Calculated properties

* tetragonal lithium indium arsenide Li$_2$InAs (P4/mmm): PBE+D3 atomic volume 17.2 Å^3/atom